First-principles data

At the DFT (r2SCAN) level, zinc-blende GeSi (F4̄3m) shows a bulk modulus of 84 GPa.
At the DFT (r2SCAN) level, the (101̄4) face of C₆MgTa₃Zr₂ (P3̄m1) shows an adsorption energy of H by r2SCAN of -1.09 eV, an adsorption energy of S by r2SCAN of -1.36 eV and an adsorption energy of H less that of S by r2SCAN of 0.27 eV.
According to DFT (r2SCAN), AlGe₂NaP₄ (I4̄) has an energy of formation of -0.20 eV per atom.
At the r2SCAN+rVV10 level, Gd3NTe3 (Cmce) shows a density of 7.50 g/cm³ and a cohesive energy of 5.31 eV/atom.
At the DFT (r2SCAN) level, the (102) face of AgGaMg₂S₄ (I4̄2m) shows an ionization potential of 5.87 eV.
According to DFT (r2SCAN), the (101) face of Ge₂O₇Sc₂ (P4₁2₁2) has a surface energy of 1.21 J/m².
According to r2SCAN, against HSE06's band edges, a hydrogen interstitial (Hᵢ) in AlGaOs (Fdd2) has a formation energy of interstitial H⁺ at the valence-band top, from H2 gas of 1.24 eV.
According to DFT (r2SCAN), O₆PbZr₂ (Pbca) has a shear modulus of 74 GPa and a Young's modulus of 192 GPa.
According to DFT (r2SCAN), a neutral oxygen vacancy (V_O) in As₄B₅O₂₀Sb (I4̄) (O-rich) has a defect formation energy of 2.06 eV.
At the DD-r2SCANH with spin-orbit coupling level, Ag2S3 (Fdd2) shows an excess of the least direct gap over the band gap by DD-r2SCANH of 0.06 eV.
According to DFT (r2SCAN), Al₁₂Au₈Pd₁₆Zn₁₁Zr (P3̄m1) has an energy of formation of -0.61 eV per atom.
At the r2SCAN+rVV10 level, SeSi (C2/m) shows a density of 3.39 g/cm³, a cohesive energy of 4.04 eV/atom and a states at Fermi level of 0.032 per eV per atom.
According to DFT (r2SCAN), Al₂B₂Mn₃ (Cmmm) has a shear modulus of 98 GPa and a Young's modulus of 231 GPa.
According to r2SCAN+rVV10, the (201) surface of Hf2Pt2SnGe (P-4m2) (remark: may be polar) has a surface energy of 2.23 J/m².
According to HSEsol, Zn30OTe24S5 (P1) has a computed band gap of 1.41 eV.
At the r2SCAN+rVV10 level, the (001) face of Ba₄CuMnRh₄ (P2/m) shows a surface energy of 0.29 J/m².
At the DFT (r2SCAN) level, Lu₂Se₃ (P1̄) shows a volume of 27.1 Å³ per atom.
At the DFT (r2SCAN) level, Be₂GeN₄Si (Pmn2₁) shows a bulk modulus of 221 GPa.
At the DFT (r2SCAN) level, the (130) face of Ag₄AuIn₄Li₅O₂₀Sc₆ (C2/m) shows a surface energy of 1.23 J/m².
According to the study of a defect (r2SCAN+rVV10, against HSE06's band edges), interstitial H in ZnBe3Te4 (P3m1) has a defect's formation energy in mid-gap, under the growth that favours it of 1.23 eV.
At the G0W0 with spin-orbit coupling level, Y2Th4SnSe12 (Pm) shows a computed band gap of 1.18 eV.
According to DFT (r2SCAN), AlIrO₄ (Cmmm) has a shear modulus of 130 GPa and a Young's modulus of 333 GPa.
At the r2SCAN+rVV10 level, As₇CdNaO₁₈ (R3m) shows a net moment of 0.00 μB per atom.
At the DFT (r2SCAN) level, NaS₈TaW₃ (P6₃/mmc) shows a net moment of 0.00 μB per atom.
At the DFT (r2SCAN) level, Al₄SiTi₅ (P4/m) shows a net moment of 0.00 μB per atom.
According to DFT (r2SCAN), CrNbO₄ (I4₁md) has an energy of formation of -2.71 eV per atom.
At the hybrid DFT (HSE06) level, As₂BaBe₂ (I4/mmm) shows a computed band gap of 0.69 eV.
According to DFT (r2SCAN), CaGe₂O₅ (Pbcn) has a shear modulus of 50 GPa and a Young's modulus of 131 GPa.
At the r2SCAN+rVV10 level, Au₂Se₇Sr₈ (R3̄m) shows a density of 5.34 g/cm³, an energy above competing phases of 68 meV/atom and a cohesive energy of 4.49 eV/atom.
At the r2SCAN+rVV10 level, Sb₃Zr₄ (I4̄3d) shows a net moment of 0.00 μB per atom.
According to DFT (r2SCAN), Ac₂LaN₆V₂ (P4/nmm) has an energy of formation of -1.46 eV per atom.
According to r2SCANh, In₁₅IrMo₈O₄₈ (Fmm2) has an energy of formation of -1.83 eV per atom.